First-principles data

| crystal | space group | system | theory | computed Kane energy E_P of the lowest direct interband transition [eV] |
|---|---|---|---|---|
| β-Li3PO4 | Pmn21 | gap: HSE06, wavelength: 589, thickness: 500 | r²SCAN | 0.00 |